First-principles data

| Crystal | Symmetry | Case | Functional | Result |
|---|---|---|---|---|
| Ti2O | Pnnm | - | PBEsol | DOS within ~0.2 eV of E_F 0.395 states/eV per atom; direction-averaged Drude plasma frequency 2.661 eV; ⟨ρλ⟩ (orientational average) 23.21 10⁻¹⁶ Ω m² |
| GaHg2CsSe4 | I222 | - | r2SCAN+D3(BJ)-ATM | lowest optical phonon frequency at Γ (imaginary shown as negative) 19.81 cm⁻¹; direction-averaged optical dielectric constant 5.465; orientationally averaged refractive index in the long-wavelength limit 2.338 |
| BaHBrCl | Pm | -1% biaxial strain in the (001) plane | MACE-MPA-0 (machine-learned potential) | average volume per atom 27.9 Å3/atom |
| Bi2Au3Na2Cs | R-3m | - | r2SCAN+SOC | calculated E_g 0.00 eV |